Calculated properties

DFT (PBE) run on Pr2Mn3CoGe4 [P-4m2, no. 115] finished: lattice parameter along the a axis = 4.033 Å, unit-cell edge length c = 10.88 Å
DFT (PBE) run on Ga2PSb [P3m1], -1% biaxial strain in the (0001) plane finished: lattice parameter along the a axis = 4.090 Å, unit-cell edge length c = 6.860 Å, crystallographic density Dx = 4.882 g/cm³, average nearest-neighbor distance = 2.459 Å, shortest P–X distance (X in the first shell) = 2.390 Å, longest P bond length in the first coordination shell = 2.470 Å